First-principles data

With DFT-r2SCAN, we obtain for a Cu₆Ge(101̄7) slab in R3̄m a work function of 4.79 eV.
With DFT-r2SCAN, we obtain for a Mn₃Ni₁₂Sb(001) slab in P4/mmm a work function of 4.48 eV.
With r2SCAN+rVV10, we obtain for the (105) surface of YIr2In7 in I4/mmm a work function of 4.09 eV.
With DFT-r2SCAN, we obtain for the (0001) surface of Zr5AlSb3 in P63/mcm a work function of 3.47 eV.